Computed values

Calculations on the Σ9 (221) symmetric tilt grain boundary about the [1$\bar{1}$0] axis in fcc Cu (0 K tensile test along the GB normal without lateral cell relaxation, 450 eV cutoff, 40-site bicrystal with a minimum width of 2.5 Å and a boundary every 12 Å) with r²SCAN (remark: not checked against measurements) yield a last normal stress before it first gives way of 13.2 GPa.
Calculations on Pb substituting for Au at the Σ7 (321)[$\bar{1}$11] symmetric tilt grain boundary in fcc Au (0 K tensile test normal to the grain boundary with no lateral cell relaxation, one Pb atom for every 0.32 nm² of boundary, 44-site bicrystal model measuring 5.1 Å in its narrowest direction with a boundary every 12 Å) with PBEsol (remark: not checked against measurements) yield a last normal stress before it first gives way of 9.3 GPa.